Computed values

1. LaCuAlSi2 in I-4m2, No. 119, (100)-oriented surface, 8.1 Å thick film: mBEEF (remark: doubtful) DOS within ~0.2 eV of EF 0.304 states/eV per atom